Computed values

| compound | symmetry | case | method | remark | isotropic ²⁷Al hyperfine coupling a [MHz] | axial ²⁷Al hyperfine coupling b (A∥ = a + 2b) [MHz] |
|---|---|---|---|---|---|---|
| wurtzite aluminum nitride | P63mc | complex formed by magnesium incorporated on the aluminum sublattice and magnesium incorporated on the aluminum sublattice, charge 0, spin 1, about Cs symmetry, nucleus: Al with 4 N at 1.86 to 1.90 Å, 1.87 Å from the atom with the most spin, mean of 2 alike | PBEsol on HSE06 geometries | the isotropic part lacks core polarization | -9.79 | 0.29 |